DFT results

## tin(II) hydroxide chloride (Sn(OH)Cl) (C2/m, No. 12)
r2SCAN+rVV10 results
mean Bader charge (Sn): 1.42 e
mean Bader charge (O): -1.28 e
mean Bader charge (H): 0.60 e
mean Bader charge (Cl): -0.74 e

## RbK(BF₄)₂ (R-3m, No. 166)
DFT-r2SCAN results
distance to the next valence band: 0.00 eV

## barium cobalt vanadate (BaCo₂V₂O₈) (R-3, No. 148)
r2SCAN+U results
mean electron effective mass: 3.70 electron masses

## HfZr2NiIr2Ga3 (Amm2), 193Ir Mössbauer spectrum
DFT-r2SCAN results
isomer shift against Ir metal (Ir): 1.37 mm/s

## GdPd2O4 (I41/a)
DFT-r2SCAN results
bulk modulus: 171 GPa

## HoPt₄In (F-43m, No. 216)
DFT-r2SCAN results
remark: metallic, and in good metals electrons carry most of the heat
bulk over shear modulus: 3.02
longitudinal sound speed: 4.02 km/s
transverse sound speed: 1.93 km/s
mean sound speed: 2.17 km/s
Debye temperature: 246 K
minimum lattice thermal conductivity: 0.64 W/(m K)

## LaPd4Se2 (P42/mnm)
DFT-r2SCAN results
permittivity at 633 nm (ε1): 1.9
permittivity at 633 nm (ε2): 19

## Ca₃Pt₃Al (Cmcm, No. 63)
DFT-r2SCAN results
interband ε2 (0.5 eV): 74
interband ε2 (0.75 eV): 50
interband ε2 (1 eV): 31
interband ε2 (1.25 eV): 21
interband ε2 (1.5 eV): 14
interband ε2 (2 eV): 6.6

## Ba₂Mg₃Al (R-3m, No. 166)
DFT-r2SCAN results
permittivity at 633 nm (ε1): -6.8
permittivity at 633 nm (ε2): 15

## Na3ScSb2Te6 (C2/m), 121Sb Mössbauer spectrum
r2SCAN+rVV10 results
isomer shift against InSb (Sb): -7.03 mm/s
quadrupole coupling (Sb): -0.10 mm/s
field gradient Vzz (Sb): 0.22 ×10²¹ V/m²
field gradient's asymmetry (Sb): 0.06

## CsEuMgS3 (Cmcm)
r2SCAN+rVV10 results
volume: 29.1 Å³ per atom

## Y₂CoNiZn (Imm2, No. 44)
DFT-r2SCAN results
formation energy: -0.29 eV per atom

## K₂Zn₂O₃ (C2/m, No. 12)
DFT-r2SCAN results
distance to the next valence band: 0.12 eV

## Ni₆SiB₂ (Immm, No. 71)
DFT-r2SCAN results
interband ε2 (0.5 eV): 102
interband ε2 (0.75 eV): 72
interband ε2 (1 eV): 43
interband ε2 (1.25 eV): 29
interband ε2 (1.5 eV): 24
interband ε2 (2 eV): 19

## KAu₃Te₂ (P-3m1, No. 164)
r2SCAN+rVV10 results
electron density of states mass: 0.69 m_e
effective density of conduction states at 300 K: 1.4e+19 per cm³
distance to the next conduction band: 1.52 eV
hole mass: 0.41 m_e
hole density of states mass: 0.84 m_e
effective density of valence states at 300 K: 1.9e+19 per cm³

## Na₃Ba(O₂)₄ (I4/mmm, No. 139)
DFT-r2SCAN results
plasma frequency: 1.51 eV
rms Fermi velocity: 1.57 ×10⁵ m/s
resistivity times mean free path: 36.4 ×10⁻¹⁶ Ω m²
lowest plasma frequency: 0.88 eV
highest plasma frequency: 1.75 eV
resistivity times mean free path along best axis: 28.4 ×10⁻¹⁶ Ω m²

## Sc₃RhIn₂Al₃ (P-62m, No. 189)
DFT-r2SCAN results
field gradient Vzz (Sc): 1.23 ×10²¹ V/m²
field gradient's asymmetry (Sc): 0.33
quadrupole coupling size (Sc): 6.52 MHz
highest NQR line (Sc): 1.38 MHz
field gradient Vzz (Rh): -3.28 ×10²¹ V/m²
field gradient's asymmetry (Rh): 0.00

## SrPt₄Bi₁₂ (Im-3, No. 204)
r2SCAN+rVV10 results
states at the Fermi level: 0.51 per eV per atom

## Ga₃Sn(BO₃)₄ (R32, No. 155)
DFT-r2SCAN results
electrons per atom (filled shells, Sn 5p): 0.9
band centre from the valence band top (filled shells, Sn 5p): -5.74 eV
electrons per atom (filled shells, B 2p): 1.0
band centre from the valence band top (filled shells, B 2p): -6.61 eV
electrons per atom (filled shells, O 2p): 4.9
band centre from the valence band top (filled shells, O 2p): -4.97 eV

## Ti4GePN2 (P-6m2)
DFT-r2SCAN results
states at the Fermi level: 0.37 per eV per atom

## Sc₂GaN (R-3m, No. 166)
DFT-r2SCAN results
quadrupole coupling size (Ga): 75.5 MHz
highest NQR line (Ga): 37.7 MHz
field gradient Vzz (N): 0.17 ×10²¹ V/m²
field gradient's asymmetry (N): 0.00
quadrupole coupling size (N): 0.084 MHz
highest NQR line (N): 0.063 MHz

## VWO₄ (Pbcn, No. 60)
r2SCAN+U results
net magnetic moment: 0.50 μB per atom

## C₂₀H₁₂N₂O₄Pb (P-1, No. 2)
r2SCAN+rVV10 shifted to the HSE06 gap results
refractive index at 589 nm (at 47° from b): 1.74
refractive index at 589 nm (at 43° from c): 1.89
refractive index at 589 nm (at 38° from a): 2.16

## ZnVO₃F (P2₁/m, No. 11)
DFT-r2SCAN results
quadrupole coupling size (V): 6.33 MHz
highest NQR line (V): 1.29 MHz
field gradient Vzz (F): -7.48 ×10²¹ V/m²
field gradient's asymmetry (F): 0.21